| crystal | space group | case | theory | remark | ΔH_f [eV atom⁻¹] |
|---|---|---|---|---|---|
| Zn3S2Se | P3m1 | - | PET-OMat-S (machine-learned potential) | - | -0.77 |
| BiScSb₂Se₂Te₄ | Pm | - | PBE | - | -0.49 |
| WRuO4 | Cmmm | - | PBE | doubtful: it includes the strain energy of another functional's geometry | -1.52 |
| HfZrTi₂O₈ | P422 | - | r2SCAN | - | -3.58 |
| BN | P6̄m2 | sheet, number of layers: 1 | LDA | - | -1.48 |
| WMoC | P3m1 | - | PET-MAD-S 1.6 (machine-learned potential) | - | -0.05 |
| CoCu₂ | I4/mmm | - | revPBE | doubtful: it includes the strain energy of another functional's geometry | 0.17 |
| GaScO₃ | R32 | - | PBEsol | - | -2.75 |
| WVO4 | Cmmm | - | LDA | - | -2.56 |
| HfTiV₂O₈ | Immm | - | r2SCAN | doubtful: it includes the strain energy of another functional's geometry | -3.09 |
| zircon-type ScAsO₄ | I4₁/amd | - | SevenNet-0+D3(BJ) (machine-learned potential) | - | -2.34 |
| Ga3Nb3N8 | P-6 | - | SevenNet-l3i5 (machine-learned potential) | - | -0.49 |
| BiSbTeSe₂ | - | sheet | SCAN | doubtful: it includes the strain energy of another functional's geometry | -0.18 |
| BiSbSeTe₂ | P2₁/m | sheet, number of layers: 1 | PBE+D3(BJ) | - | -0.16 |
| ordered Hf₀.₇₅Ti₀.₂₅S₂ | P2/m | sheet, number of layers: 1 | r2SCAN+D3(BJ) | - | -1.73 |
| LaY₃O₆ | P3m1 | - | r2SCAN+rVV10 | - | -3.83 |
| InGaSeTe | R3m | sheet, number of layers: 1 | PBE+D3(BJ) | - | -0.32 |
| WSiC₂ | P6₃mc | - | r2SCAN+SOC | doubtful: it includes the strain energy of another functional's geometry | 0.25 |
| CdHg₃I₃Br₅ | Pmm2 | - | PBE+D3(BJ) | - | -0.68 |
| ordered Hf₀.₂₅Ti₀.₇₅O₂ | Immm | - | MACE-MPA-0+D3(BJ) (machine-learned potential) | - | -3.34 |
| Ge2SnSiO8 | P1 | - | LDA | - | -2.03 |
| ZnCd₃S₃Se | Cm | - | optB88-vdW | - | -0.77 |
| Bi₄Sb₄S₆Te₅Se | Pm | - | PBE+D3 | - | -0.22 |
| Sc₂YInO₆ | R3 | - | PBEsol | doubtful: it includes the strain energy of another functional's geometry | -3.09 |